{"compound": "h-BN", "space_group": "P63/mmc", "system": "C on B's site next to a vacancy of B, at the measured lattice, charge -1, Cs symmetry", "method": "GGA-PBEsol", "defect bond length d_C-N (shortest) [Å]": 1.278}
{"compound": "galena (PbS)", "space_group": "Fm-3m", "system": "Re on Pb's site", "method": "r2SCAN+rVV10 with HSE06 band edges", "remark": "a further charge may be stable; this method missed its lab check", "highest stable charge q [e]": 2}
{"compound": "H-terminated Ge(100)-(2×1) (one H per dimer atom)", "system": "C atom (in C4H12NSi; bonded to 3 H and C; one of 2 alike) of the adsorbed product of the step Ge-H* + SiH2(NEt2)2 → Ge-SiH2(NEt2)* + HNEt2, at a coverage of 0.78/nm²", "method": "r2SCAN on r2SCAN+rVV10 geometries", "remark": "the product may have lower forms", "Bader atomic charge q(C) in the electronic ground state [e]": 0.01, "Bader charge of C with the core hole (hole charge included) [e]": -1.13, "ΔN_Bader of the adsorbate (core-hole state minus ground state, overestimates charge transfer)": 0.20}
{"compound": "(0001) face of beta-Si3N4 carrying 6.0 NH2 sites and 6.0 NH sites per nm²", "system": "band of the rock of CH3 bonded to C (mixed with the Mo-N stretch of N bonded to C and Mo; the highest in wavenumber of 4 such; one mode per cell) at the reacting site after the step N-H* + Mo(NtBu)2(NMe2)2 → N-Mo(NtBu)2(NMe2)* + HNMe2, cell area 1.5 nm²", "method": "rev-vdW-DF2", "remark": "not checked against measurements; the product may have lower forms", "surface-normal component of the infrared intensity per cell [km/mol]": 1.3}
{"compound": "the aqueous cleavage of the Si-N bond of SiF3-NHSiH3 (a cluster model of silicon nitride) by H3PO4", "system": "6 further explicit waters, etchant at 1 mol/L, associative path", "method": "PBE0-D3(BJ)/SMD//B3LYP-D4", "remark": "this method missed its lab check; the change with temperature is unreliable; ωB97M-V's Si-N barriers are far below those from measured etch rates", "log10 of the per-bond transition state theory rate in s⁻¹ at 80 °C in 1 M etchant": 5.7, "log10 of the per-bond transition state theory rate in s⁻¹ at 160 °C in 1 M etchant": 5.3}
{"compound": "dissociation of adsorbed H2O2 into adsorbed OOH and H on Ir(111) with 1.9 preadsorbed Cp ligands per nm²", "system": "surface cell area 1.61 nm²", "method": "r2SCAN+rVV10//rev-vdW-DF2", "remark": "the same calculation in rev-vdW-DF2 missed its lab check on clean surfaces' barriers; the layer has a lower arrangement that the search missed", "forward barrier Ea,fwd, referenced to the adsorbed reactant [eV]": 0.47}
{"compound": "Sb2Te3", "system": "recoiling Te atom, tetradymite structure, bonded to 6 Sb, 140-atom cell at 0 K, at r2SCAN+rVV10's lattice, kicked about 3° off [10-10], 36° from pointing at a bonded neighbour, on a line that passes 1.9 Å from the Sb atom 2.6 Å ahead, one trajectory after a recoil of 10.9 eV", "method": "r2SCAN molecular dynamics", "PKA displacement at t = 82.1 fs [Å]": 2.31, "PKA displacement at t = 118.16 fs [Å]": 2.69, "PKA displacement at t = 178.16 fs [Å]": 2.65, "PKA displacement at t = 260.66 fs [Å]": 1.98, "PKA displacement at t = 395.59 fs [Å]": 0.27, "PKA displacement at t = 590.59 fs [Å]": 0.40}
{"compound": "monoclinic Hf0.5Zr0.5O2 of space group P21/c doped with Al at a 6.25% cation-site fraction and H at a 3.12% anion-site fraction", "system": "relaxed lattice parameters and positions (zero stress), one Hf15Zr15Al2O62H2 SQS, no configurational averaging", "method": "r2SCAN+rVV10", "remark": "not checked against measurements", "minimum pseudocubic lattice parameter [Å]": 5.117, "median of the three pseudocubic lattice parameters [Å]": 5.162, "longest pseudocubic lattice constant [Å]": 5.269}
{"compound": "gaseous NiH(acac)", "system": "name: (acetylacetonato)hydridonickel", "method": "binary-encounter-Bethe (BEB) theory on G0W0 levels//ωB97X-D3(BJ)", "remark": "not checked against measurements", "electron-impact total ionization cross section (TICS) at 70 eV [Å²]": 18.3, "electron-impact total ionization cross section (TICS) at 100 eV [Å²]": 18.6, "electron-impact total ionization cross section (TICS) at 200 eV [Å²]": 16.0, "electron-impact total ionization cross section (TICS) at 500 eV [Å²]": 10.1, "electron-impact total ionization cross section (TICS) at 1000 eV [Å²]": 6.34}
{"compound": "beta-Ga2O3", "space_group": "C2/m", "system": "F on O's site next to Li on Ga's site, charge +1, spin 1, on the Ga site with 4 O at a mean 1.84 Å and the O site with 3 Ga at a mean 1.91 Å, about Cs symmetry, nucleus: Ga with 4 O at 1.82 to 1.89 Å, 1.89 Å from the atom with the most spin, mean of 2 alike", "method": "HSE", "remark": "the sign means little, as η is near 1", "CQ(⁶⁹Ga) [MHz]": 23.7, "EFG asymmetry parameter η": 0.97}
{"compound": "Fe_Ga near the a-Al2O3/a-InGa3Zn2O8 interface", "system": "0.4 Å from interface 1 in a-InGa3Zn2O8, coordinated by 4 O", "method": "HISS", "remark": "one site in one model; includes a wider rearrangement of the stack; not converged with the cell's size; an unsure charge correction", "defect level (+2/+1) above EV of a-InGa3Zn2O8 [eV]": 1.26, "defect level (+1/0) above EV of a-InGa3Zn2O8 [eV]": 2.31}
{"compound": "α-quartz SiO2(0001) with a silanol number of 9.7 OH/nm² (all geminal)", "system": "etch step (*O)2SiF2 + HF(g) + MeOH(g) → (*O)SiF3 + *OH + CH3OH(g) (HF breaking the Si-O back bond, with MeOH as the proton's relay), 1.44 nm² surface cell", "method": "rev-vdW-DF2//r2SCAN+rVV10", "remark": "r2SCAN+rVV10 missed its lab check on barriers; a higher saddle may lie on the way; a lower path may exist", "reaction barrier measured from the adsorbed initial state [eV]": 1.66, "ETS (relative to separated reactants) [eV]": 0.20, "Ea,rev (from adsorbed products) [eV]": 0.61, "effective activation energy Ea,eff (largest rise from any state to any subsequent state, desorption included) [eV]": 1.66}
{"compound": "gaseous SiCl2(NMe3)", "system": "name: dichloro(trimethylamine)silicon", "method": "G0W0@ωB97X-D3(BJ)//ωB97X-D3(BJ)", "electron binding energy of occupied level 13, numbered downward from the highest with degenerate levels taken together [eV]": 18.1}
{"compound": "hexagonal TaB2", "space_group": "P6/mmm", "system": "Sn diffusion via vacancies, Ta-site substitutional–vacancy pair, vacancy also on the Ta site", "method": "r²SCAN", "remark": "not checked against measurements; the ideal crystal is unstable in this method", "solute–vacancy binding energy (positive = attractive) [eV]": 0.38}
{"compound": "single water molecule incorporated molecularly or as two hydroxyl groups in amorphous indium gallium zinc oxide (In:Ga:Zn = 1:1:2)", "system": "at a site beside a void where it rests at charge 0 as two hydroxyls, with O bonded to Zn at 2.06 Å, Zn at 2.08 Å, In at 2.18 Å, and O bonded to Ga at 1.90 Å, Zn at 2.07 Å, Fermi level at the conduction band minimum, against water vapour", "method": "HISS", "remark": "a learned potential made the glass; not checked against measurements, and a related check on crystals missed; without dispersion; one site in one model", "charged-state formation energy (q = 0) [eV]": -1.58}
{"compound": "diamond (C)", "system": "W_C center, N↑ − N↓ equivalent to 1 μB at q = +1 and 2 μB at q = 0", "method": "r²SCAN", "remark": "such values missed their lab check", "lattice relaxation energy in charge state +1, starting from the relaxed structure of charge state 0 [eV]": 0.07, "Huang–Rhys factor in charge state +1, starting from the geometry of charge state 0": 0.94, "effective phonon energy at charge +1, +1/0 configuration coordinate [meV]": 69, "lattice relaxation energy in charge state 0, starting from the relaxed structure of charge state +1 [eV]": 0.08, "Huang–Rhys factor in charge state 0, starting from the geometry of charge state +1": 1.0, "effective phonon energy at charge 0, +1/0 configuration coordinate [meV]": 78}
{"compound": "BiSbTe3", "space_group": "P2/m", "system": "Ta on Sb's site, an ordered alloy", "method": "DD-RSH-CAM", "remark": "an unsure finite-size correction; a charge may not be stable; this method missed its lab check on levels", "ZPL position for hole capture by a center of charge +1 [eV]": 0.28, "Franck–Condon shift for hole capture at charge +1 [eV]": 0.09, "free-to-bound emission peak (radiative hole capture, initial q = +1) [eV]": 0.19, "PL FWHM (300 K, hole capture, initial charge +1) [eV]": 0.16}
{"compound": "vapor-phase conversion of SnCl2 and SiH2Cl2 into SnHCl and SiHCl3 by exchange of ligands", "method": "transition-state theory with Eckart tunneling on PW6B95-D3(BJ)//ωB97X-D3(BJ)", "remark": "not checked against measurements", "log₁₀ of the second-order rate constant (cm³ molecule⁻¹ s⁻¹) in the infinite-pressure limit at 100 °C": -22.9, "log₁₀ of the second-order rate constant (cm³ molecule⁻¹ s⁻¹) in the infinite-pressure limit at 200 °C": -21.2, "log₁₀ of the second-order rate constant (cm³ molecule⁻¹ s⁻¹) in the infinite-pressure limit at 300 °C": -20.1, "log₁₀ of the second-order rate constant (cm³ molecule⁻¹ s⁻¹) in the infinite-pressure limit at 400 °C": -19.3}
{"compound": "Si-doped polar orthorhombic Hf0.25Zr0.75O2 (Pca2₁) with Si on 6.25% of cation sites", "system": "stress-free, one Zr23Hf7Si2O64 SQS, monodomain, 1 = long axis, 3 = polarization direction with fluorite as the nonpolar reference", "method": "HSE", "remark": "not checked against measurements; the polar phase is strongly distorted; a more distorted form of the stress-free polar phase is lower", "stiffness matrix element C11 [GPa]": 233, "stiffness matrix element C22 [GPa]": 386, "stiffness matrix element C33 [GPa]": 365, "stiffness matrix element C23 [GPa]": 134, "stiffness matrix element C13 [GPa]": 51, "stiffness matrix element C12 [GPa]": 107}
{"compound": "BeTe", "space_group": "F-43m", "system": "in shear on (111) along [11-2], other stresses relaxed", "method": "HSE06 on r2SCAN geometries", "remark": "the same calculation in r2SCAN missed its lab check; another distortion may set in much earlier", "ideal shear strength τ_max (estimated at the strain where the r2SCAN stress peaks) [GPa]": 7.21}
{"compound": "rock-salt CaO with 8 Zn for Ca in 16 formula units", "system": "one quasi-random cell, stress-free, space group P1, pseudocubic axes a ≤ b ≤ c, single domain at 0 K and fixed strain", "method": "r2SCAN+rVV10 with PBEsol's Born charges and ε∞", "remark": "this method missed its lab check", "Tr(ε_static)/3": 25.9, "zero-frequency relative permittivity along a": 33.2, "total (electronic + ionic) dielectric constant along b": 22.8, "static dielectric constant along c": 21.7}
{"compound": "polar orthorhombic (Pca21) ZrO2 with Be on 3.12% of the cation sites and compensating vacancies on 1.56% of the O sites", "system": "(111) film at -2% biaxial strain, one quasi-random Zr31BeO63 cell, uniform polarization reversal with oxygen crossing the cation planes, through Pbcm", "method": "r2SCAN+rVV10", "volume per cation site at the transition state [Å³]": 32.50, "calculated electronic band gap (at the transition state) [eV]": 3.56}
{"compound": "the gas-phase insertion TiBr4 + GeH2 → Ti(GeH2Br)Br3", "method": "PBE0-D3(BJ)//ωB97X-D3(BJ)", "remark": "the same calculation in ωB97M-V missed its lab check on transition metals' reaction enthalpies; the bond is only partly broken in the product", "ΔH of reaction at 298 K [kJ mol⁻¹]": -120.3}
{"compound": "adsorbate-free Co (0001) facet", "system": "C atom (bonded to 3 H and C; one of 2 alike) of intact adsorbed acetone, at a coverage of 1.19/nm²", "method": "r2SCAN+rVV10", "distance from C to its nearest bonded H neighbour [Å]": 1.09, "longest C–H bond [Å]": 1.10, "length of the C–C bond [Å]": 1.50, "z coordinate relative to the highest non-hydrogen atom of the slab without adsorbate [Å]": 2.9}
{"compound": "bixbyite In2O3", "space_group": "Ia-3", "system": "Cr_In center, charge +2, spin 1/2, on the In site with 6 O at a mean 2.19 Å, about C2 symmetry, nucleus: In with 6 O at 2.09 to 2.37 Å, 3.86 Å from the atom with the most spin, mean of 2 alike", "method": "HSE", "quadrupolar coupling constant CQ of ¹¹⁵In [MHz]": -192, "EFG asymmetry parameter η": 0.78, "spin density integrated over the atom's Voronoi cell [electrons]": 0.001, "s-projected spin magnetization within the atom's PAW sphere [electrons]": 0.001, "p-orbital spin population in the atom's PAW sphere [electrons]": 0.001}
{"compound": "adsorbate-free Pd (111) facet", "system": "Cl atom (bonded to Hf, and to Pd of the surface; one of 3 alike) of intact adsorbed HfCl4, at a coverage of 0.95/nm²", "method": "RPBE ΔSCF on r2SCAN+rVV10 geometries", "remark": "not checked against measurements", "BE(Cl 2p3/2) + Φ(adsorbate-free surface) − BE(Cl 2p3/2, Cl bonded to Hf in HfCl4 gas) [eV]": -2.65}
{"compound": "one Cr atom on free-standing monolayer 1H-MoS2 with one S vacancy in the upper face, at 4% biaxial tension", "system": "where it lands from above", "method": "r2SCAN+rVV10", "electrons lost by Cr according to Bader charge analysis [e]": 0.70, "atomic moment of chromium by Hirshfeld analysis [μ_B]": 4.14, "net spin moment [μ_B]": 4, "shortest chromium–molybdenum distance [Å]": 2.70}
{"compound": "hydroxylated m-HfO2(-111) surface (OH coverage: 2.3 nm⁻² terminal, 2.3 nm⁻² bridging)", "system": "band of the Al-O stretch of OH bonded to Al and Hf (mixed with the rock of CH2 bonded to Al and C; one mode per cell) at the reacting site after the step O-H* + AlEt3 → O-AlEt2* + C2H6, cell area 1.3 nm²", "method": "GGA-PBEsol", "remark": "not checked against measurements; the product may have lower forms; rough, from few k-points", "infrared band strength per cell, summed over the two in-plane axes [km/mol]": 130}
{"compound": "amorphous In-Ga-Zn oxide (In:Ga:Zn = 1:4:1)", "system": "12 O atoms (those within 4 Å of the defect) at an O vacancy holding one H (charge +1; as H on metal; the missing O was bonded to 3 Ga; nearest metals Ga at 1.8 Å, Ga at 2.0 Å, Ga at 2.5 Å, Ga at 3.4 Å and In at 3.6 Å)", "method": "r²SCAN", "remark": "not checked against measurements; a learned potential made the glass; without the cell's charged background, about 0.2 eV higher per unit of positive charge", "average O 1s XPS binding-energy shift (initial-state approximation, referenced to the same atoms without the defect) [eV]": 0.19}
{"compound": "amorphous multicomponent oxide with In, Ga and Zn cations in a mole ratio of 3:2:1", "system": "O atom (bonded to 1 In, 1 Ga and 1 Zn at 1.84 to 2.09 Å), pristine, quenched model 4", "method": "LAK on r2SCAN geometries", "remark": "such values missed their lab check; a learned potential made the glass; the sign means little, as η is near 1", "C_Q(¹⁷O) [MHz]": 4.87}
{"compound": "bare wurtzite ZnO(10-10)", "system": "ordered monolayer of C6H6O (R-OH → RO* + H*, R = phenyl, H* on a surface anion), 2.98 molecules per nm², 1 per cell", "method": "optB88-vdW on rev-vdW-DF2 geometries", "remark": "not checked against measurements", "grafting energy per molecule from the vapour onto the ungrafted surface (favourable when negative) [eV]": -2.34}
{"compound": "V_C near the SiO2/4H-SiC(1-100) interface", "system": "d = 0.2 Å into 4H-SiC (interface 1), bonds to 1 O + 3 Si", "method": "HSE", "remark": "one site in one model; one charge is only metastable; the defect moves or rebonds away from this site; its rebonding leaves an atom further out short of a bond; not converged with the cell's size; this method missed its lab check", "defect level (0/-2) above EV of 4H-SiC [eV]": 3.78, "energy of the 4H-SiC CBM above the 0/-2 transition level [eV]": -0.65, "defect level (0/-2) above EV of a-SiO2 [eV]": 5.93, "(0/-2) charge transition level below the CBM of amorphous SiO2 [eV]": 1.54, "defect level (-1/-2) above EV of 4H-SiC [eV]": 3.76, "energy of the 4H-SiC CBM above the -1/-2 transition level [eV]": -0.62}